Calculated properties

In5NP3As in P1, No. 1, P1 ordering by PET-OMat-S (machine-learned potential) → volume per atom 25 Å³ per atom
γ-TiAl in P4/mmm by MEAM (force field) → minimum optical phonon frequency ω_min at the Γ point (imaginary modes negative) 233.6 cm⁻¹
Sn4S5Se3 in Cm, No. 8, under uniaxial strain of +1.6% in the [100] direction, other dimensions fixed by PBEsol → mean nearest-neighbour distance 2.614 Å, shortest bond length from Sn to its first coordination sphere 2.584 Å, longest Sn–neighbour distance in the first coordination sphere 2.709 Å
Cs4AsF in R-3m by SevenNet-0 (machine-learned potential) (remark: doubtful: it relaxed to a cell whose proportions differ from the given one's by over 8%) → ΔH_f -0.9 eV/atom